[r2SCAN] Bi₄As₃ (R3̄m), magnesium substitutional on bismuth (3-fold site), substituted fraction x = 1/16 (remark: doubtful): energy of substitution = -0.86 eV
[PBEsol] ZnMoO4 (P2/c), Si substituting for Zn, 1 in 4 (remark: doubtful: two programs disagree under PBEsol): largest local magnetic moment (spin contribution) = 0.366 Bohr magnetons